formula	symmetry	system	theory	substitution energy [eV]
B2CsO6Ta	#31	S_O center (site 1 of 4), 1 of 24 replaced	MACE-MPA-0 (machine-learned potential)	3.82